Simulation summary

Within DFT (r2SCAN), SrCaCuGa (space group R3m) is found to have a basal-plane ρλ of 17.88 10⁻¹⁶ Ω m² and an out-of-plane (c-axis) ρλ product of 18.96 10⁻¹⁶ Ω m². Within BEEF-vdW, Mo2Ru (space group I4/mmm) is found to have a basal-plane ρλ of 4.582 10⁻¹⁶ Ω m² and an out-of-plane (c-axis) ρλ product of 6.430 10⁻¹⁶ Ω m². Within DFT-PBEsol, ScYSe2 (space group R3m) is found to have a basal-plane ρλ of 39.22 10⁻¹⁶ Ω m², an out-of-plane (c-axis) ρλ product of 57.18 10⁻¹⁶ Ω m², a Poisson's ratio (Hill) of 0.260, a polycrystalline longitudinal elastic wave velocity vl of 5.230 km s⁻¹, a polycrystalline transverse sound velocity of 2.979 km s⁻¹ and a ΘD (elastic) of 354.8 K. Al3CuPt2 (space group P-3m1) was studied in DFT-PBEsol, where its basal-plane ρλ equals 11.11 10⁻¹⁶ Ω m², its out-of-plane (c-axis) ρλ product equals 22.43 10⁻¹⁶ Ω m², its Poisson's ratio (Hill) equals 0.378, its polycrystalline longitudinal elastic wave velocity vl equals 4.709 km s⁻¹, its polycrystalline transverse sound velocity equals 2.088 km s⁻¹ and its ΘD (elastic) equals 291.9 K. NiTaSi (space group F-43m) (+1% biaxial strain in the (001) plane) was studied in r2SCAN+rVV10, where its basal-plane ρλ equals 9.435 10⁻¹⁶ Ω m², its out-of-plane (c-axis) ρλ product equals 9.489 10⁻¹⁶ Ω m², its E(ε) − E(0) equals 2.791 meV per atom and its mean in-plane stress (negative in compression) equals 2.999 GPa. NbTaMo4 (space group P3m1) was studied in DFT-PBEsol, where its basal-plane ρλ equals 7.122 10⁻¹⁶ Ω m², its out-of-plane (c-axis) ρλ product equals 8.582 10⁻¹⁶ Ω m², its Poisson's ratio (Hill) equals 0.320, its polycrystalline longitudinal elastic wave velocity vl equals 5.848 km s⁻¹, its polycrystalline transverse sound velocity equals 3.008 km s⁻¹ and its ΘD (elastic) equals 398.2 K. Ga2ZrSi (space group P4/mmm) was studied in DFT (r2SCAN) (remark: doubtful: it relaxed to a cell whose proportions differ from the given one's by over 8%), where its basal-plane ρλ equals 8.208 10⁻¹⁶ Ω m² and its out-of-plane (c-axis) ρλ product equals 10.49 10⁻¹⁶ Ω m². Sc2PO (space group R-3m) was studied in DFT (r2SCAN), where its basal-plane ρλ equals 14.98 10⁻¹⁶ Ω m² and its out-of-plane (c-axis) ρλ product equals 11.42 10⁻¹⁶ Ω m². Within DFT (r2SCAN), Cu2Nb (space group I4/mmm) is found to have a basal-plane ρλ of 5.246 10⁻¹⁶ Ω m² and an out-of-plane (c-axis) ρλ product of 8.058 10⁻¹⁶ Ω m². AuTiSi2 (space group P4/mmm) was studied in DFT-PBEsol, where its basal-plane ρλ equals 12.74 10⁻¹⁶ Ω m² and its out-of-plane (c-axis) ρλ product equals 10.36 10⁻¹⁶ Ω m². Within DFT-PBEsol, Ga3Nb (space group I4/mmm) is found to have a basal-plane ρλ of 49.04 10⁻¹⁶ Ω m² and an out-of-plane (c-axis) ρλ product of 36.24 10⁻¹⁶ Ω m². Within DFT-PBEsol, Zn3Cu2Ta (space group P4/mmm) is found to have a basal-plane ρλ of 8.758 10⁻¹⁶ Ω m², an out-of-plane (c-axis) ρλ product of 14.16 10⁻¹⁶ Ω m², a Poisson's ratio (Hill) of 0.333, a polycrystalline longitudinal elastic wave velocity vl of 4.651 km s⁻¹, a polycrystalline transverse sound velocity of 2.329 km s⁻¹ and a ΘD (elastic) of 327.9 K. Within vdW-DF-C09, strontium diazenide (space group I4/mmm) is found to have a basal-plane ρλ of 14.54 10⁻¹⁶ Ω m² and an out-of-plane (c-axis) ρλ product of 6.965 10⁻¹⁶ Ω m². YLaSeP (space group R3m) was studied in DFT (r2SCAN), where its basal-plane ρλ equals 17.81 10⁻¹⁶ Ω m². ScLaPS (space group R3m) (on the lattice of LaYPS) was studied in DFT (r2SCAN), where its basal-plane ρλ equals 18.22 10⁻¹⁶ Ω m² and its out-of-plane (c-axis) ρλ product equals 19.03 10⁻¹⁶ Ω m². Within DFT-PBEsol, MoAl (space group P63/mmc) is found to have a basal-plane ρλ of 6.982 10⁻¹⁶ Ω m² and an out-of-plane (c-axis) ρλ product of 7.709 10⁻¹⁶ Ω m². Within DFT-PBEsol, CuRu3Si2 (space group P4/mmm) is found to have a basal-plane ρλ of 6.067 10⁻¹⁶ Ω m², an out-of-plane (c-axis) ρλ product of 17.77 10⁻¹⁶ Ω m², a Poisson's ratio (Hill) of 0.306, a polycrystalline longitudinal elastic wave velocity vl of 6.517 km s⁻¹, a polycrystalline transverse sound velocity of 3.447 km s⁻¹ and a ΘD (elastic) of 495.6 K. Within DFT (r2SCAN), SnZrHf (space group I4mm) (on the lattice of HfNbSn) is found to have a basal-plane ρλ of 41.34 10⁻¹⁶ Ω m² and an out-of-plane (c-axis) ρλ product of 19.90 10⁻¹⁶ Ω m². Within DFT (r2SCAN), NbZn2Al (space group P4/mmm) is found to have a basal-plane ρλ of 17.89 10⁻¹⁶ Ω m² and an out-of-plane (c-axis) ρλ product of 18.11 10⁻¹⁶ Ω m². Within DFT (r2SCAN), silver(II) oxide (space group P4_2/mmc) is found to have a basal-plane ρλ of 22.27 10⁻¹⁶ Ω m² and an out-of-plane (c-axis) ρλ product of 12.81 10⁻¹⁶ Ω m². WHf2Zr (space group P4/mmm) (on the lattice of ZrTi2W) was studied in DFT (r2SCAN), where its basal-plane ρλ equals 4.744 10⁻¹⁶ Ω m² and its out-of-plane (c-axis) ρλ product equals 9.744 10⁻¹⁶ Ω m². Within DFT-PBEsol, ZnAuCa4 (space group P4/mmm) is found to have a basal-plane ρλ of 14.34 10⁻¹⁶ Ω m², an out-of-plane (c-axis) ρλ product of 15.43 10⁻¹⁶ Ω m², a Poisson's ratio (Hill) of 0.252, a polycrystalline longitudinal elastic wave velocity vl of 3.623 km s⁻¹, a polycrystalline transverse sound velocity of 2.085 km s⁻¹ and a ΘD (elastic) of 225.3 K. Within DFT-PBEsol, NbTiHf2N (space group P4/mmm) is found to have a basal-plane ρλ of 10.67 10⁻¹⁶ Ω m², an out-of-plane (c-axis) ρλ product of 12.47 10⁻¹⁶ Ω m², a Poisson's ratio (Hill) of 0.280, a polycrystalline longitudinal elastic wave velocity vl of 5.321 km s⁻¹, a polycrystalline transverse sound velocity of 2.942 km s⁻¹ and a ΘD (elastic) of 386.5 K. Within DFT-PBEsol, LiRu3Si2 (space group P4/mmm) is found to have a basal-plane ρλ of 5.778 10⁻¹⁶ Ω m², an out-of-plane (c-axis) ρλ product of 11.09 10⁻¹⁶ Ω m², a Poisson's ratio (Hill) of 0.273, a polycrystalline longitudinal elastic wave velocity vl of 5.992 km s⁻¹, a polycrystalline transverse sound velocity of 3.347 km s⁻¹ and a ΘD (elastic) of 481.6 K.